Calculated properties

Br<sub>2</sub>N<sub>2</sub>NbW in P-6m2 / r2SCAN meta-GGA / density of states within about 0.2 eV of the Fermi energy: 0.693 states/eV per atom
SnWS3Se, sheet / GGA-PBE / density of states within about 0.2 eV of the Fermi energy: 0.228 states/eV per atom
ordered TaSi<sub>0.5</sub>Ge<sub>0.5</sub> in Pmmm, at a pressure of 3 GPa / rSCAN / density of states within about 0.2 eV of the Fermi energy: 0.401 states/eV per atom / average Fermi velocity: 8.248 10⁵ m/s
MoPt<sub>2</sub>Ta in Pmm2, with the lattice vectors of WMoPt<sub>2</sub> / GGA-PBEsol / density of states within about 0.2 eV of the Fermi energy: 0.447 states/eV per atom / average Fermi velocity: 5.403 10⁵ m/s
L10 NiZn / rSCAN / density of states within about 0.2 eV of the Fermi energy: 0.286 states/eV per atom / average Fermi velocity: 7.913 10⁵ m/s
KP<sub>2</sub>Sb in Fd-3m / GGA-PBE / density of states within about 0.2 eV of the Fermi energy: 0.960 states/eV per atom
AsGaPTl in P3m1, uniaxial strain ε = -2% along [0001] / GGA-PBEsol (remark: doubtful) / density of states within about 0.2 eV of the Fermi energy: 0.043 states/eV per atom
AlAsCW in P3m1 / GGA-PBEsol / density of states within about 0.2 eV of the Fermi energy: 0.534 states/eV per atom / average Fermi velocity: 6.569 10⁵ m/s / direction-averaged Drude plasma frequency: 6.608 eV / basal-plane Drude plasma energy ħω_p: 5.047 eV / ħω_p,c: 8.948 eV / direction-averaged ρλ: 8.309 10⁻¹⁶ Ω m²
Au<sub>2</sub>Bi<sub>2</sub>Cl<sub>2</sub>NP in R3m, at a pressure of 3 GPa / r2SCAN meta-GGA / density of states within about 0.2 eV of the Fermi energy: 0.281 states/eV per atom
MoNi<sub>6</sub>Ta in P-6m2, at a pressure of 2.5 GPa / GGA-PBEsol / density of states within about 0.2 eV of the Fermi energy: 0.680 states/eV per atom
SrCuNiAs2 in I-4m2, +1.5% biaxial strain in the (110) plane / GGA-PBE / density of states within about 0.2 eV of the Fermi energy: 0.478 states/eV per atom
Ga<sub>4</sub>NP<sub>2</sub>Sb in P-4m2 / GGA-PBEsol / density of states within about 0.2 eV of the Fermi energy: 0.087 states/eV per atom
LaMnZn<sub>2</sub> in P4/mmm, -0.75% (001) biaxial strain / r2SCAN meta-GGA / density of states within about 0.2 eV of the Fermi energy: 0.662 states/eV per atom / average Fermi velocity: 4.423 10⁵ m/s / DOS spin polarization near E<sub>F</sub>: -2.29 % / largest single-site spin moment (m<sub>max</sub>): 3.773 Bohr magnetons
AuSe<sub>2</sub>Tl in I-4m2, with the lattice vectors of AgTlSe<sub>2</sub> / DFT-LDA / density of states within about 0.2 eV of the Fermi energy: 0.547 states/eV per atom / average Fermi velocity: 5.394 10⁵ m/s
MoReS<sub>4</sub> in P-6m2 / PBE+D3(BJ) / density of states within about 0.2 eV of the Fermi energy: 0.575 states/eV per atom
IrPb in Pm-3m / r2SCAN meta-GGA / density of states within about 0.2 eV of the Fermi energy: 1.301 states/eV per atom / average Fermi velocity: 3.725 10⁵ m/s / energy per atom referenced to the P6/mmm structure: 363.9 meV atom⁻¹